## amorphous InGaZnO4 (cooled at 3 K/ps), O atom (bonded to 1 In, 1 Ga and 1 Zn; 2.81 Å from the defect) at interstitial H (charge +1; as a hydroxyl; nearest metals Zn at 2.3 Å, Ga at 2.4 Å, Zn at 2.4 Å, In at 2.6 Å and Zn at 2.7 Å)
DFT-r2SCAN results
remark: not checked against measurements; a learned potential made the glass; without the cell's charged background, about 0.2 eV higher per unit of positive charge; with the core hole its sign may differ
initial-state contribution to the O 1s binding energy shift from the average over O atoms in the defect-free film: -0.41 eV
initial-state contribution to the O 1s binding energy shift, referenced to the same atom with no defect present: 0.01 eV